an ordered W0.5Mo1.5N(100) slab (space group Imm2) (thickness t = 8.4 Å) was studied in PBEsol, where its D(E) averaged from about 0.2 eV below to about 0.2 eV above EF equals 0.632 states/eV per atom.
ZnCd3O4 (space group P-43m) was studied in HSE06 (remark: doubtful: it includes the strain energy of another functional's geometry), where its enthalpy of mixing ΔH_mix from the F-43m end members ZnO and CdO equals 16.89 meV per atom.
HfGeSi4N8 (space group Pm) was studied in GFN1-xTB (tight binding), where its cell volume per atom equals 12.2 Å3/atom.
Within HSE06@PBE, Cd2MgS3 (space group P3m1) is found to have a theoretical largest eigenvalue gap in the neighborhood of the Fermi level of 2.554 eV and a theoretical E_LUMO − E_HOMO of 2.554 eV.
Within r2SCAN, Ga6P3SbAs2 (space group C2) is found to have a theoretical energy gap of 1.13 eV.
ScInAl2O6 (space group R3) was studied in PBEsol, where its static εr equals 13.7.
Within PBE, the (010) surface of CuAl3 (space group C2/m) (4.2 Å film) is found to have an electron work function of 4.37 eV.
InGa5Te6 (space group Cm) was studied in optB88-vdW, where its theoretical largest eigenvalue gap in the neighborhood of the Fermi level equals 0.628 eV and its theoretical E_LUMO − E_HOMO equals 0.628 eV.
Within HSE06@PBE, a free-standing 2D crystal of HfSn2Se6 (space group C2/m) (layer count 2) is found to have an electron affinity χ of 5.38 eV.
A neutral tellurium antisite on the zirconium site in WC-type zirconium monotelluride (Te-rich case, periodic cell with 36 atoms) was studied in PET-MAD-S 1.6 (machine-learned potential), where its formation energy equals 1.74 eV.
Ga2AlP2As (space group P3m1) was studied in PBEsol, where its compression modulus equals 80 GPa.
The (11-20) surface of LiCdO2 (space group R-3m) (9.6 Å film) was studied in PBEsol, where its mean nearest-neighbour distance equals 2.062 angstrom, its extent of the slab's atomic coordinates along the surface normal equals 8.040 angstrom and its minimum atomic pair distance r_min equals 1.892 angstrom.
Within MACE-MPA-0 (machine-learned potential), a neutral Cu interstitial in InGa3Sb3As (space group Amm2) (32-atom cell, from the pure elements) is found to have a formation energy of 0.98 eV.
a BiSbSeTe2(010) slab (space group Cm) (thickness t = 8.5 Å) was studied in TPSS, where its IP equals 4.66 eV.
FeCo2Ni (space group Pmm2) was studied in TPSS, where its D(E) averaged from about 0.4 eV below to about 0.4 eV above EF equals 1.006 states/eV per atom, its spin polarization ratio near the Fermi energy equals -50.28 % and its maximum site-projected spin moment equals 2.462 μ_B.
The neutral magnesium vacancy in wurtzite magnesium telluride (36-atom simulation cell) was studied in HSEsol, where its theoretical largest eigenvalue gap in the neighborhood of the Fermi level equals 2.478 eV, its total spin magnetic moment of the cell equals 2 μ_B and its maximum site-projected spin moment equals 0.294 μ_B. When undoped MgTe (β, wurtzite, P63mc) is measured, the band gap is 3.49 eV (direct).
A substitutional nitrogen impurity at the carbon site in Ge7C (space group P-43m) (1 in every 4 substituted) was studied in PBEsol, where its lattice parameter a equals 5.422 angstrom, its average of the 4 shortest interatomic distances from the doping site equals 2.129 angstrom and its change in cell volume per atom equals 0.397 %.
Within LDA, a FeB-type titanium monosilicide(010) slab (space group Pnma) (thickness t = 7.2 Å) is found to have a density of states at the Fermi level of 0.623 states/eV per atom.
A sheet of Sb2STe2 (space group R3m) (1 layer) was studied in PET-OMAD-S+D3(BJ) (machine-learned potential), where its cleavage energy equals 0.77 J/m².
Within r2SCAN, an ordered Hf0.5Zr0.5N(010) slab (space group C2/m) (thickness t = 7.9 Å) is found to have a D(E) averaged from about 0.2 eV below to about 0.2 eV above EF of 0.548 states/eV per atom.
ScYSi2O7 (space group C2) was studied in PBEsol, where its cell volume per atom equals 12.1 Å3/atom.
Within SevenNet-0 (machine-learned potential), Li2NbOsO6 (space group R-3) is found to have a formation energy of -1.92 eV per atom.
Within PBE, the neutral phosphorus vacancy (next to 6 In) in In2AlP3 (space group P-3m1) (24-atom simulation cell) is found to have a D(E) averaged from about 0.4 eV below to about 0.4 eV above EF of 0.309 states/eV per atom.
Within PET-OMat-S (machine-learned potential), Sb substituting for Mo (site 1 of 3) in Mo2SSe3 (space group P-6m2) (1 in 12) (remark: doubtful: it includes the strain energy of another functional's geometry) is found to have a substitution energy of 4.49 eV.